DFT results

Compound & Symmetry & Case & Theory & Remark & Result & observed \\
\hline
monoclinic InSrClBr$_2$ & P2$_1$/m, No. 11 & - & DFT-HSE06 & - & calculated widest gap near the Fermi level 3.771 eV; calculated gap between filled and empty levels 3.771 eV & - \\
orthorhombic YbBr$_2$(010) & Pbcn, No. 60 & thickness t = 8.1 Å & DFT-HSE06 & - & surface energy 0.3 J/m2 & - \\
tetragonal Ti$_2$CaSrO$_6$(100) & I-42m, No. 121 & thickness t = 10.8 Å & DFT-HSE06 & - & electron affinity 3.2 eV & - \\
trigonal CdAgLaP$_2$ & P3m1, No. 156 & neutral P-site vacancy (next to 3 Ag, 1 Cd and 3 La), 45-atom supercell, referenced to the pure elements & DFT-r2SCAN & - & formation energy 2.9 eV & - \\
tetragonal HgAg$_2$GeTe$_4$(100) & I-42m, No. 121 & thickness t = 9.5 Å & HSE12s & - & calculated band gap 0.6 eV & - \\
monoclinic Cs$_2$TeO$_2$F$_4$ & C2/m, No. 12 & - & DFT-HSE06 & - & calculated smallest direct gap 5.235 eV & - \\
AgCuAl3 & P-3m1 & (10-10) surface, 11.0 Å film & r2SCAN+SOC & doubtful: it includes the strain energy of another functional's geometry & surface energy 1.3 J/m2 & - \\
PtNi2PdGe2Si2 & I4mm & - & PET-OMat-S (machine-learned potential) & - & transverse speed of sound in a polycrystal 2.187 km/s; elastic Debye temperature 304.0 K & - \\
K2Mg2AsBi & P4mm & - & r2SCAN+rVV10 & - & calculated widest gap near the Fermi level 1.136 eV; calculated gap between filled and empty levels 1.136 eV & - \\
Ti3Bi & Pm-3n & Mg substituting for Bi, 1 in 8 & DFT-r2SCAN & - & density of states within about 0.4 eV of the Fermi level 1.444 states/eV per atom & - \\
YVO3 & Pnma & H substituting for O (4-fold site), 1 in 24 & DFT-HSE06 & doubtful: it includes the strain energy of another functional's geometry & substitution energy 5.1 eV & - \\
tetragonal Pd$_5$ScSi & P4/mmm, No. 123 & neutral Sc-site vacancy, calculated in a cell of 28 atoms & DFT-r2SCAN & - & density of states within about 0.4 eV of the Fermi level 0.351 states/eV per atom & - \\
orthorhombic NbHf$_3$C$_4$ & Cmmm, No. 65 & C-site Si (next to 4 Hf and 2 Nb), 1 out of 16 & MS0 & - & density of states within about 0.4 eV of the Fermi level 0.230 states/eV per atom & - \\
rhombohedral SnGe$_3$(10-10) & R-3, No. 148 & thickness t = 9.0 Å & DFT-HSE06 & - & work function 4.4 eV & - \\
orthorhombic InAuCa(100) & Pnma, No. 62 & thickness t = 14.6 Å & HSE12 & - & density of states within about 0.2 eV of the Fermi level 0.370 states/eV per atom & - \\
rhombohedral LaBaNO & R3m, No. 160 & La-site Sr, 1 out of 7 & DFT-r2SCAN & - & largest spin moment on one atom 0.126 μB & - \\
Cr2NbMoN4 & P3m1 & (11-20) surface, 7.0 Å film & DFT-HSE06 & doubtful: it includes the strain energy of another functional's geometry & surface energy 2.6 J/m2 & - \\
Ag7InSn2 & C2/m & - & DFT-HSE06 & - & formation energy 0.0 eV/atom & - \\
tetragonal CaCs$_2$I$_4$ & I4/mmm, No. 139 & - & DFT-r2SCAN & - & volume 52 Å³/atom & - \\
orthorhombic V$_2$Mg$_3$O$_8$ & Cmce, No. 64 & - & DFT-HSE06 & - & formation energy -2.7 eV/atom & - \\
rhombohedral RhNaSe$_2$ & R-3m, No. 166 & - & DFT-PBEsol & - & electron effective mass 0.25 m_e & - \\
rhombohedral ZnGaInO$_4$ & R3m, No. 160 & Zn-site Tl, 1 out of 4 & r2SCAN+SOC & - & calculated widest gap near the Fermi level 1.261 eV; calculated gap between filled and empty levels 0.000 eV & undoped ZnGaInO4 (R-3m): band gap 3.5 eV (single crystal) \\
orthorhombic NbHf$_3$CN$_2$ & Imm2, No. 44 & neutral Nb-site vacancy, calculated in a cell of 35 atoms & DFT-r2SCAN & - & mean outward shift of the defect site's first shell of neighbours 0.103 Å; largest shift of a host atom 0.129 Å & - \\
monoclinic Ni$_3$Pt$_5$Si$_8$ & Pm, No. 6 & neutral Si-site vacancy (site 7 of 8), 32-atom supercell, referenced to the pure elements & vdW-DF3-opt2 & doubtful: it includes the strain energy of another functional's geometry & formation energy 1.3 eV & - \\